Ba5Zn3O in P4/mmm, (001) surface | r2SCAN+rVV10 | surface energy γ: 0.30 J m-2
Ge2 I24 Mn13 in P$\bar{3}$1c, (10$\bar{1}$0)-oriented surface | r2SCAN+U+rVV10 | surface energy γ: 0.23 J m-2
B2 Mg1 Os1 in Pnma, (001)-oriented surface | r²SCAN | surface energy γ: 2.28 J m-2
CuCdGaS3 in Cm, (11-2) surface | r²SCAN | surface energy γ: 0.54 J m-2
F2 La1 O2 Y1 in R3m, (01$\bar{1}$8)-oriented surface | r²SCAN | surface energy γ: 0.77 J m-2
Ga1 Ir5 Sc4 in P4/mmm, (001)-oriented surface | r²SCAN | surface energy γ: 2.03 J m-2
brannerite-type MgV$_{2}$O$_{6}$ in C2/m, (20$\bar{1}$)-oriented surface | r²SCAN | surface energy γ: 0.81 J m-2
La6 O10 in C2/m, (31$\bar{3}$)-oriented surface | r²SCAN | surface energy γ: 0.89 J m-2